| Compound | Case | Functional | Remark | Surface energy [J/m²] |
|---|---|---|---|---|
| AlSb | (110) facet, film thickness 10.9 Å | RPBE | doubtful: it includes the strain energy of another functional's geometry | 0.46 |